{"compound": "dissociation of adsorbed SiFN(CH3)2 into adsorbed N(CH3)2 and adsorbed SiF on the Ru/Si-terminated (110) surface of CsCl-type RuSi", "method": "RPBE//rev-vdW-DF2", "remark": "not checked against measurements", "reaction energy at infinite separation of the adsorbed species [eV]": 0.95}
{"compound": "Cl substituting for Si at the coincidence interface of B20 CoSi(001) with Ta-terminated WC-type TaN(0001)", "system": "one solute atom per 1.54 nm², matched at 8:21 surface cells, rotated by 0°, TaN strained by -0.5% and -1.5%", "method": "PBEsol", "remark": "not checked against measurements; an idealized interface, with no sites tried inside the TaN; the interface was relaxed in a higher electronic state", "lowest segregation energy, referenced to a substitutional site in bulk CoSi (negative values favour segregation) [eV]": -2.02}
{"compound": "the reaction Al(CH3CH(CH2)CH3)* + H* → Al* + CH3CH(CH3)CH3* on Al/Sc-terminated Al3Sc(111)", "method": "r2SCAN+rVV10//rev-vdW-DF2", "remark": "the same calculation in rev-vdW-DF2 missed its lab check", "activation barrier with respect to the separately adsorbed reactants [eV]": 1.99}
{"compound": "Si in place of one Rh atom 0.8 Å below the Si-terminated MnP-type RhSi(011) surface", "system": "axes b < a < c", "method": "BEEF-vdW on rescaled rev-vdW-DF2 geometries", "remark": "the same calculation in rev-vdW-DF2 missed its lab check on pure metals; metastable, as a structure with a displaced host atom lies lower", "energy to replace one rhodium atom with silicon using the elemental solids as reservoirs [eV]": 2.02}
{"compound": "In-Ga-O in the amorphous phase (In:Ga at. ratio 3:1)", "system": "O atom (of those within 4 Å) whose 1s level changes most at an O vacancy (charge +2)", "method": "r2SCAN with a full core hole", "remark": "such values missed their lab check; a learned potential made the glass; some sites include a lasting rearrangement of the glass", "O K-edge XANES onset energy shift with respect to the same atom in the defect-free host, averaged over the 5 sites where the absorber is bonded to 2 In and 1 Ga [eV]": -0.17, "O K-edge XANES onset energy shift with respect to the same atom in the defect-free host, averaged over the 4 sites where the absorber is bonded to 3 In and 1 Ga [eV]": -0.04, "shift of the onset of the O K-edge absorption (relative to the same atom without the defect, mean over the 4 sites where it's bonded to 4 In) [eV]": -0.19, "defect-induced shift of the O K-edge XANES centroid for the same atom (mean of 16 sites) [eV]": -0.07, "first-moment (centroid) shift ΔE of the O K-edge absorption versus the same atom in the defect-free host, lowest of 16 sites [eV]": -0.43, "ΔE_centroid (O K-edge XAS, same atom with defect minus without, max over 16 sites) [eV]": 0.41}
{"compound": "amorphous InGaZnO4 quenched at 270 K/ps", "system": "O atom (neighbours In at 2.03 Å (which has 5 O), In at 2.15 Å (5 O), In at 2.28 Å (6 O)), defect-free, quenched sample 8", "method": "r2SCAN", "remark": "not checked against measurements; a learned potential made the glass", "O 1s binding energy shift in the initial-state approximation, relative to the O mean in the pristine film [eV]": -0.04}
{"compound": "the transition state of the gas-phase reaction Al(CH3CH(CH3)O)(CH3)2 + Si(OH)3(Si(OH)3) → Al(Si(OH)3)(CH3)2 + Si(OH)3(OCH(CH3)2)", "system": "singlet path, step 2 of 2; second reactant: a molecular model of an oxygen vacancy, which is an Si-Si bond; surface modeled: silica", "method": "ωB97X-D3(BJ)", "remark": "another of the model's groups binds in the highest saddle, which may lie too low", "magnitude of ν_imag [cm-1]": 131, "bond length d_Al–O of the additional bond between the two reacting species [angstrom]": 2.00, "MBO of the extra Al–O bond between the two reactants": 0.48, "net charge of the first reactant fragment from Hirshfeld population analysis [e]": 0.00}
{"compound": "gas-phase ligand exchange Rh(acac)(cod) + AlH3 → RhH(cod) + AlH2(acac)", "system": "acac: acetylacetonate, cod: 1,5-cyclooctadiene", "method": "ωB97X-D3(BJ)", "bond length r(Rh–O) (reactant 1, reacting bond) [angstrom]": 2.05, "BO_Mayer(Rh–O) of the reacting bond in reactant 1": 0.70, "Hirshfeld partial charge on the Rh atom of the first reactant [e]": 0.34, "length of the aluminum–hydrogen bond that reacts in the second reactant [angstrom]": 1.59, "Mayer bond order of the reacting Al-H bond in the second reactant": 0.95, "Al Hirshfeld charge (reactant 2) [e]": 0.49}